{"compound": "SrPt₂Al₉", "space_group": "#191", "method": "r2SCAN", "density of states N(E) averaged over approximately EF ± 0.4 eV [states/eV per atom]": 0.343}
{"compound": "Fe₃GaSi₂", "space_group": "#191", "system": "ε_biax = +1.6% in the (0001) plane", "method": "HSE06", "density of states N(E) averaged over approximately EF ± 0.4 eV [states/eV per atom]": 0.297, "highest phonon frequency at q = 0 for the cell used in the calculation [1/cm]": 423.0, "largest local magnetic moment (spin contribution) [μB]": 2.684, "strain-induced change in total energy [meV atom⁻¹]": 6.909, "mean in-plane normal stress in the tension-positive convention [GPa]": 4.568}